formula	space group	functional	remark	largest site-resolved magnetic moment [μ_B]	saturation magnetic polarisation J$_{s}$ [T]
Al$_{24}$Ge$_{5}$O$_{48}$Tc	P2/m, monoclinic	PBE0	the magnetic order is undecided	1.70	0.05